First-principles data

| Compound | Method | Result |
|---|---|---|
| interface of In₀.₃₁₂₅Al₀.₆₈₇₅P with AlP (substrate: GaAs(001)) | HSE06 with spin–orbit coupling | electron barrier from In₀.₃₁₂₅Al₀.₆₈₇₅P into AlP -0.286 eV; hole barrier from In₀.₃₁₂₅Al₀.₆₈₇₅P into AlP 0.0853 eV; calculated band gap of In₀.₃₁₂₅Al₀.₆₈₇₅P 2.09 eV; calculated band gap of AlP 1.89 eV |
| Si0.25Ge0.75/Si on Si0.25Ge0.75(001) | HSE06 with spin–orbit coupling | electron barrier from Si₀.₂₅Ge₀.₇₅ into Si -0.693 eV; hole barrier from Si₀.₂₅Ge₀.₇₅ into Si 0.395 eV; calculated band gap of Si₀.₂₅Ge₀.₇₅ 0.925 eV; calculated band gap of Si 0.627 eV |
| interface of Si₀.₉₀₆₂₅Sn₀.₀₉₃₇₅ with Si₀.₅₆₂₅Ge₀.₄₃₇₅ (substrate: Si₀.₇₅Ge₀.₂₅(001)) | HSE06 with spin–orbit coupling | electron barrier from Si₀.₉₀₆₂₅Sn₀.₀₉₃₇₅ into Si₀.₅₆₂₅Ge₀.₄₃₇₅ 0.181 eV; hole barrier from Si₀.₉₀₆₂₅Sn₀.₀₉₃₇₅ into Si₀.₅₆₂₅Ge₀.₄₃₇₅ -0.0632 eV; calculated band gap of Si₀.₉₀₆₂₅Sn₀.₀₉₃₇₅ 0.818 eV; calculated band gap of Si₀.₅₆₂₅Ge₀.₄₃₇₅ 0.936 eV |
| InAs/Al0.625Ga0.375As0.4375Sb0.5625 on Al0.625Ga0.375As0.4375Sb0.5625(001) | HSE06 with spin–orbit coupling | electron barrier from InAs into Al₀.₆₂₅Ga₀.₃₇₅As₀.₄₃₇₅Sb₀.₅₆₂₅ 1.23 eV; hole barrier from InAs into Al₀.₆₂₅Ga₀.₃₇₅As₀.₄₃₇₅Sb₀.₅₆₂₅ -0.0647 eV; calculated band gap of InAs 0.319 eV; calculated band gap of Al₀.₆₂₅Ga₀.₃₇₅As₀.₄₃₇₅Sb₀.₅₆₂₅ 1.49 eV |
| interface of MgS₀.₈₇₅Te₀.₁₂₅ with Zn₀.₅Cd₀.₅Se (substrate: Zn₀.₈₇₅Cd₀.₁₂₅Se(001)) | HSE06 with spin–orbit coupling | electron barrier from MgS₀.₈₇₅Te₀.₁₂₅ into Zn₀.₅Cd₀.₅Se -1.02 eV; hole barrier from MgS₀.₈₇₅Te₀.₁₂₅ into Zn₀.₅Cd₀.₅Se -0.689 eV; calculated band gap of MgS₀.₈₇₅Te₀.₁₂₅ 3.43 eV; calculated band gap of Zn₀.₅Cd₀.₅Se 1.72 eV |
| interface of In₀.₃₇₅Ga₀.₆₂₅As with In₀.₂₅Al₀.₅₆₂₅Ga₀.₁₈₇₅As₀.₈₇₅Sb₀.₁₂₅ (substrate: In₀.₃₇₅Ga₀.₆₂₅As(001)) | HSE06 with spin–orbit coupling | electron barrier from In₀.₃₇₅Ga₀.₆₂₅As into In₀.₂₅Al₀.₅₆₂₅Ga₀.₁₈₇₅As₀.₈₇₅Sb₀.₁₂₅ 0.624 eV; hole barrier from In₀.₃₇₅Ga₀.₆₂₅As into In₀.₂₅Al₀.₅₆₂₅Ga₀.₁₈₇₅As₀.₈₇₅Sb₀.₁₂₅ 0.131 eV; calculated band gap of In₀.₃₇₅Ga₀.₆₂₅As 0.743 eV; calculated band gap of In₀.₂₅Al₀.₅₆₂₅Ga₀.₁₈₇₅As₀.₈₇₅Sb₀.₁₂₅ 1.50 eV |
| interface of β-Al₀.₂₅In₀.₂₅Ga₁.₅O₃ with β-Al₁.₅In₀.₅O₃ (substrate: β-Al₀.₅Ga₁.₅O₃(010)) | a dielectric-dependent hybrid with spin–orbit coupling | electron barrier from β-Al₀.₂₅In₀.₂₅Ga₁.₅O₃ into β-Al₁.₅In₀.₅O₃ 0.799 eV; calculated band gap of β-Al₀.₂₅In₀.₂₅Ga₁.₅O₃ 5.06 eV; calculated band gap of β-Al₁.₅In₀.₅O₃ 6.15 eV |
| interface of In₀.₁₈₇₅Ga₀.₈₁₂₅As₀.₂₅Sb₀.₇₅ with Al₀.₇₅Ga₀.₂₅As₀.₀₆₂₅Sb₀.₉₃₇₅ (substrate: GaSb(001)) | HSE06 with spin–orbit coupling | electron barrier from In₀.₁₈₇₅Ga₀.₈₁₂₅As₀.₂₅Sb₀.₇₅ into Al₀.₇₅Ga₀.₂₅As₀.₀₆₂₅Sb₀.₉₃₇₅ 0.808 eV; hole barrier from In₀.₁₈₇₅Ga₀.₈₁₂₅As₀.₂₅Sb₀.₇₅ into Al₀.₇₅Ga₀.₂₅As₀.₀₆₂₅Sb₀.₉₃₇₅ 0.290 eV; calculated band gap of In₀.₁₈₇₅Ga₀.₈₁₂₅As₀.₂₅Sb₀.₇₅ 0.313 eV; calculated band gap of Al₀.₇₅Ga₀.₂₅As₀.₀₆₂₅Sb₀.₉₃₇₅ 1.41 eV |